Crystal; Symmetry; System; Functional; Remark; Result; experiment
m-zirconia; -; O-H pair (O_i–H_i), charge 0, spin 1/2, about C1 symmetry, nucleus: Zr with 7 O at 2.04 to 2.30 Å, 2.22 Å from the atom with the most spin; r2SCAN on HSE06 geometries; "this charge is never the stable one; the isotropic part lacks core polarization; in a test radical the isotropic part was over 25% off the all-electron value"; axial ⁹¹Zr hyperfine coupling b (A∥ = a + 2b) 0.49 MHz; -
a-InGaZnO (In:Ga:Zn = 2:1:1); -; "Zn atom (bonded to 3 O; 2.84 Å from the defect) at interstitial H (charge +1; as a hydroxyl; nearest metals In at 2.6 Å, In at 2.7 Å, In at 2.7 Å, Zn at 2.8 Å and Ga at 3.2 Å)"; r2SCAN meta-GGA; "not checked against measurements; a learned potential made the glass; without the cell's charged background, about 0.2 eV higher per unit of positive charge; with the core hole its sign may differ"; "initial-state Zn 1s binding-energy shift (relative to its element's mean in the defect-free film) 0.65 eV; initial-state Zn 1s binding-energy shift (relative to the same atom without the defect) 0.22 eV"; -
Si(100)-(2×1), with one H on each dimer atom; -; Si2H6 adsorbed, 1.18 nm² cell; HSE06-D3(BJ)//r2SCAN+rVV10; not checked against measurements; molecular adsorption energy (negative if bound) -0.53 eV; -
amorphous In-Zn-O with In:Zn = 1:1; -; "O atom (bonded to 1 In and 3 Zn; 3.66 Å from the defect) at an O vacancy (charge 0; the missing O was bonded to 1 In and 3 Zn; nearest metals Zn at 1.4 Å, Zn at 1.8 Å, Zn at 1.9 Å, In at 2.3 Å and Zn at 3.0 Å)"; LAK on r2SCAN geometries; "such values missed their lab check; a learned potential made the glass; the sign means little, as η is near 1"; quadrupole coupling C_Q of ¹⁷O 2.96 MHz; -
tungsten carbide (WC); P-6m2, No. 187; random substitution of carbon by oxygen, 2.9 defects per 100 lattice sites, i.e. 6% of the C sublattice, static lattice, directionally averaged; r2SCAN + Kubo-Greenwood on PBEsol geometries; "not checked against measurements; over 15% unsure, as the sampled cells differ; the extrapolation to zero broadening is over 20% unsure; the cells have too few levels near the Fermi level for a sure extrapolation"; "residual resistivity 11.1 μΩ cm; residual resistivity per defect concentration 3.8 μΩ cm per % of sites"; -
gaseous Mo(CH2CHCH2)(C2H5)CpI(CO); -; -; ωB97X-D3(BJ); -; dipole moment 6.07 D; -
polar Pca2₁ phase of Hf0.5Zr0.5O2 with 18.8 cat.% La and compensating vacancies on 4.69% of O sites; -; no applied stress, one SQS realization with cell contents Hf13Zr13La6O61; DFT-LDA; not checked against measurements; mean optical permittivity 5.19; -
low-density a-InGaZnO4 (ρ = 5.24 g/cm³); -; "O atom (bonded to 2 In and 1 Ga; 3.92 Å from the defect) at interstitial H (charge -1; as H on metal; nearest metals In at 1.8 Å, Zn at 2.7 Å, Zn at 2.7 Å, Ga at 2.9 Å and Ga at 3.3 Å)"; r2SCAN meta-GGA; "such values missed their lab check; a learned potential made the glass; usually not the lowest form at this charge"; "quadrupole coupling C_Q of ¹⁷O 5.23 MHz; field-gradient asymmetry η 0.26"; -
N_2O≡Si dangling bond near the Si(001)/Si2N2O interface; -; 3.4 Å into the amorphous Si2N2O from interface 2, total charge 0, reaction: Si• + H2O → Si-OH + H; r2SCAN + transition-state theory with a kT/h prefactor; "one path at one site in one model; the bonds that change differ from those named; the released atom ends up bonded, not free; not checked against measurements"; "log10 of the zero-point-corrected reverse rate per second (at 125 °C) -8.7; log10 of the zero-point-corrected reverse rate per second (at 400 °C) 0.4"; -
loss of one H atom from adsorbed CH3C(CH2)(CH3)NH2 to the Ir(111) surface, leaving CH3C(CH)(CH3)NH2* and H*; -; -; rev-vdW-DF2; -; "C-H distance in the transition state (breaking bond) 1.47 Å; magnitude of the transition state's imaginary frequency (rigid slab) 656 cm-1; net Bader charge on the adsorbate in the transition state 0.06 e; zero-point correction to the forward barrier -0.11 eV"; -
gas-phase DI channel e⁻ + WFCl4 → 2e⁻ + WFCl3⁺ + Cl; -; -; ωB97M-V//ωB97X-D3(BJ); not checked against measurements; thermochemical threshold energy at 0 K 11.27 eV; -
the gas-phase dissociative ionization e⁻ + ZrF4(C2H4) → ZrF3(C2H4) + F⁺ + 2 e⁻; -; -; B2GP-PLYP-D3(BJ)//ωB97X-D3(BJ); not checked against measurements; thermochemical threshold energy at 0 K 23.39 eV; -
electron-capture-induced dissociation of vapor-phase Rh(PH3) into PH3 and Rh⁻; -; -; PBE0-D3(BJ)//ωB97X-D3(BJ); "not checked against measurements; an atom's spin-orbit lowering may be too small"; thermochemical threshold energy at 0 K 0.89 eV; -
Ne–Ga pair (neutral atoms, isolated); -; spin-polarized (unrestricted), lowest state found; scalar-relativistic r2SCAN; -; expectation value of S² (2.8 Å apart) 0.76; -
GeSi3; P-4m2; Te on Ge's site, an ordered alloy; HSE06 hybrid DFT; -; "distance from the Te atom to its nearest neighbour, Si (charge +1) 2.62 Å; displacement of the Te atom from the lattice site (charge +1) 0.06 Å; distance from the Te atom to its nearest neighbour, Si (charge 0) 2.60 Å; displacement of the Te atom from the lattice site (charge 0) 0.16 Å"; -
Ag; Fm-3m; -; DFT (PBEsol); -; lattice constant a 4.0536 Å; a = 4.09 Å (fcc, in calcined multiphase oxide composite powder, XRD Rietveld refinement)
Hf0.5Zr0.5O2 + 18.8 at.% Bi (cation basis), orthorhombic Pbca, antipolar, with 4.69% of O sites empty to balance the dopant charge; -; no applied stress, one SQS realization with cell contents Hf13Zr13Bi6O61; HSE06 on r2SCAN+rVV10 geometries; not checked against measurements; "highest filled level relative to the polar Pca21 phase's (aligned at the anions) 0.29 eV; lowest empty level relative to the polar Pca21 phase's (aligned at the anions) -0.30 eV"; -
isolated ZnO(0001) slab of 3 cation planes built from the P6_3mc wurtzite phase; -; 2×2 cell, with 1 × (O²⁻ added on the positive face and O²⁻ taken off on the negative face) per 36 Å² cell; r2SCAN+rVV10; "not checked against measurements; rough"; energy of a triplet state above the singlet 2.0 eV; -
gaseous Nb(NtBu)H3; -; -; PBE0-D3(BJ); -; "Nb-N distance (centre to ligand) 1.713 Å; Nb-H distance (centre to ligand) 1.780 Å; intrinsic atomic orbital charge on the central Nb 1.02 e; Bader charge on the central Nb 2.06 e"; -
stack of α-In2Se3 (fourfold side down), α-In2Se3 (fourfold side down) and α-In2Se3 (fourfold side up) (bottom to top) in AbBcA BaAcB AcBbA stacking; -; stacking notation starts at the bottom, capitals mark anions; DFT-LDA; "not checked against measurements; rough, as the gap is nearly or fully closed"; "electrostatic potential step (vacuum above minus below) -727.8 mV; out-of-plane 2D polarization (positive upward) -6.444 pC/m"; -
first transition state in the aqueous cleavage of the Al-O bond of Al(OH)2(H2O)-OSi(OH)3 (a cluster model of a silicate of Al) by H3PO4; -; "3 further explicit waters, etchant at 1 mol/L, a path on which the metal first binds the new group; at this point: Al-O forms"; ωB97M-V/SMD//B3LYP-D4; -; "Al-O Wiberg bond order (bond to the leaving group) 0.59; intrinsic atomic orbital charge on the central Al 1.56 e; intrinsic atomic orbital charge on the leaving O -1.07 e; Al-O Wiberg bond order (forming bond) 0.11"; -
α-cristobalite SiO2(101) with 4.9 single silanols per nm²; -; reaction O-H* + SiH2(NEt2)2 → O-SiH(NEt2)2* + H2 (first ligand exchange), 1.63 nm² cell; transition-state theory on r2SCAN+rVV10; this method missed its lab check on barriers; "log10 of the rate constant of crossing the barrier in s⁻¹ (from the adsorbed state, 100 °C) -5.6; log10 of the rate constant of crossing the barrier in s⁻¹ (from the adsorbed state, 200 °C) -1.9; log10 of the rate constant of crossing the barrier in s⁻¹ (from the adsorbed state, 300 °C) 0.5; log10 of the rate constant of crossing the barrier in s⁻¹ (from the adsorbed state, 400 °C) 2.2"; -
Hf(NMe2)4 adsorbed on hydroxylated monoclinic HfO2(001), with 7.6 bridging OH per nm²; -; coverage 0.95 per nm², reacted: HfC8H25N4 (with H from the surface, on Hf and O); rev-vdW-DF2//r2SCAN+rVV10; "not checked against measurements; other products may be lower"; reactive adsorption energy from the gas (negative if exothermic) -2.37 eV; -
bare α-Al2O3 (0001) substrate; -; "Ga atom (in C4H10Ga; bonded to 2 C, and to 2 O of the surface) of reacted GaEt3 (split into C4H10Ga (on Al and O) and C2H5 (on Al)), coverage = 0.73/nm2"; PBEsol ΔSCF on r2SCAN+rVV10 geometries; "not checked against measurements; other products may be lower"; core-level Ga 2p3/2 binding-energy shift (relative to Ga bonded to 3 C in gaseous GaEt3) 0.20 eV; -